Simulation summary

According to PET-OMat-S (machine-learned potential), NiBa4P (No. 10) has an enthalpy of formation of -0.36 eV atom⁻¹. According to LAK, MnSc2C2 (No. 12) (remark: doubtful: it includes the strain energy of another functional's geometry) has an enthalpy of formation of -0.30 eV atom⁻¹. At the LDA level, AgBaP (No. 194) shows an enthalpy of formation of -0.82 eV atom⁻¹. At the PBEsol+SOC level, In3Se (No. 166) (remark: doubtful: it includes the strain energy of another functional's geometry) shows an enthalpy of formation of -0.19 eV atom⁻¹. According to r²SCAN, CdPb3Se4 (No. 139) has an enthalpy of formation of -0.65 eV atom⁻¹. At the LDA level, Ga3AlPAs3 (Pmm2) (remark: doubtful: it includes the strain energy of another functional's geometry) shows an enthalpy of formation of -0.37 eV atom⁻¹. At the rev-vdW-DF2 level, BaAs2H8 (No. 12) shows an enthalpy of formation of 0.04 eV atom⁻¹. At the HSE06 level, In5AuY3 (No. 189) shows an enthalpy of formation of -0.66 eV atom⁻¹. According to PET-OMat-S (machine-learned potential), CaRbSbBr6 (No. 162) has an enthalpy of formation of -1.46 eV atom⁻¹. According to rev-vdW-DF2, ordered In0.5Ga0.5Se (No. 156) has an enthalpy of formation of -0.50 eV atom⁻¹. At the PBEsol+D3(BJ) level, C4H6N2S3 (No. 14) (remark: doubtful: it includes the strain energy of another functional's geometry) shows an enthalpy of formation of -0.04 eV atom⁻¹. According to optPBE-vdW, Ga2Mg2Te2Se3 (No. 164) has an enthalpy of formation of -0.70 eV atom⁻¹. According to r²SCAN, IrLaMgGe2 (No. 5) has an enthalpy of formation of -0.71 eV atom⁻¹. According to r²SCAN+D3(BJ), C13H10N4S5 (No. 5) has an enthalpy of formation of 0.10 eV atom⁻¹. As measured, SnCu2Te3 (phase not stated) has a formation enthalpy of -118.7 kJ/mol, or -0.205 eV/atom (298 K, EMF). At the PBEsol level, SnCu2Te3 (No. 9) (Cc order) shows an enthalpy of formation of -0.10 eV atom⁻¹. At the r²SCAN level, PbMoV2 (No. 40) shows an enthalpy of formation of 0.19 eV atom⁻¹. At the PBEsol level, Ni3Co3Ru (No. 160) shows an enthalpy of formation of 0.10 eV atom⁻¹. According to N12, Cd2FeHgTe4 (Pmm2) (remark: doubtful: it includes the strain energy of another functional's geometry) has an enthalpy of formation of -0.10 eV atom⁻¹. At the LDA level, Cu6Si (No. 166) shows an enthalpy of formation of -0.04 eV atom⁻¹. According to r²SCAN, Ni3NbGe2 (No. 194) has an enthalpy of formation of -0.34 eV atom⁻¹. According to WC, PbSr4O5 (No. 79) (remark: doubtful: it includes the strain energy of another functional's geometry) has an enthalpy of formation of -2.62 eV atom⁻¹. According to LAK, InPt7 (No. 225) (remark: doubtful: it includes the strain energy of another functional's geometry) has an enthalpy of formation of -0.19 eV atom⁻¹. According to PBEsol, ordered In0.8Al0.2P0.6Sb0.4 (No. 44) has an enthalpy of formation of -0.14 eV atom⁻¹. At the MS0 level, CdBaAsF (No. 129) shows an enthalpy of formation of -1.95 eV atom⁻¹.